DFT-HSE06 gives Pd5Ge in C2/m a density of states within about 0.4 eV of the Fermi energy of 0.386 states/eV per atom.
DFT-r2SCAN predicts that the RuCo6 (10-11) surface in R-3 (t_film = 4.1 Å) has a surface energy γ of 2.67 J/m^2.